Computed values

compound; space group; system; functional; result; observed
ZnHfSb2; R3m; Cu_i^0, calculated in a cell of 28 atoms; PBE0; "theoretical max. energy gap near EF 1.312 eV; theoretical ε(lowest unoccupied) − ε(highest occupied) 1.312 eV; maximum site-projected spin moment 0.299 μ_B"; -
rock-salt PbSe; -; -; PBE0@PBE; "theoretical max. energy gap near EF 1.171 eV; theoretical ε(lowest unoccupied) − ε(highest occupied) 1.171 eV"; band gap 0.28 eV (direct)
h-BN-type MgO; -; v_O^0, calculated in a cell of 32 atoms; HSE06@PBE; "theoretical max. energy gap near EF 2.536 eV; theoretical ε(lowest unoccupied) − ε(highest occupied) 2.536 eV"; undoped MgO (rock-salt, Fm-3m): band gap 7.8 eV (approximate)
SiO2; Ima2; -; PW91; "theoretical max. energy gap near EF 6.540 eV; theoretical ε(lowest unoccupied) − ε(highest occupied) 6.540 eV"; SiO2 (amorphous, fused silica): band gap 9.0 eV (298 K)